First-principles data

Calculations on a surface Ti atom (bonded to 5 N, and to Si of the adsorbate; 0.1 Å below the adsorbate-free surface's top heavy atom) beside reacted SiMeCl3 (split into CH3Cl2Si (on Ti) and Cl (on Ti)) on pristine TiN(100) (coverage = 0.86/nm2) with r2SCAN+rVV10 (remark: other products may be lower) yield a shortest bond length Ti-N of 2.10 Å, a longest bond length Ti-N of 2.15 Å and a bond length Ti-Si (to the adsorbate) of 2.63 Å.